Simulation summary

Formula, Space group, Case, Theory, Result
Co3Ge2, P-6m2, "As substituting for Ge (8-fold site), 1 in 12", GGA-PBE, lattice constant a 3.930 Å; lattice constant c 4.869 Å; mean distance from the doped site to its 8 nearest neighbours 2.507 Å; change in volume per atom 0.046 %
InGa2P2As, Imm2, "Si substituting for As, 1 in 5", GGA-PBEsol, lattice constant a 3.913 Å; lattice constant b 4.005 Å; lattice constant c 17.25 Å; mean distance from the doped site to its 4 nearest neighbours 2.462 Å; change in volume per atom -0.333 %
rocksalt NaBr, Fm-3m, "lead on the sodium site (Pb_Na), 1-in-16 replacement", GGA-PBEsol, lattice constant a 5.998 Å; mean distance from the doped site to its 6 nearest neighbours 3.127 Å; change in volume per atom 3.435 %
Pt3NiSi4, Pm, "arsenic on the silicon site (As_Si) (next to 1 Ni, 5 Pt and 2 Si), 6.25% As doping", r²SCAN, lattice constant a 5.498 Å; lattice constant b 3.554 Å; lattice constant c 5.923 Å; mean distance from the doped site to its 8 nearest neighbours 2.635 Å; change in volume per atom 1.052 %